According to HSE06, an O vacancy near the interface of Al2O3 on As-terminated GaAs(001) (4.0 Å into the amorphous Al2O3 from interface 1, the upper As-terminated (001) face of GaAs against Al2O3, at a site bonded to 3 Al) (remark: one site in one model; a metastable level; not converged with the cell's size; a lower structure may be missing; this method missed its lab check) has a Fermi level position above the GaAs VBM where the stable charge state changes between +2 and +1 of 0.62 eV, a distance below the GaAs CBM of the Fermi level at which charge states +2 and +1 have equal formation energy of 0.63 eV, a (+2/+1) charge transition level above the VBM of amorphous Al₂O₃ of 4.54 eV and a separation between the amorphous Al₂O₃ conduction-band edge and the +2/+1 trap level, EC − Et of 0.90 eV.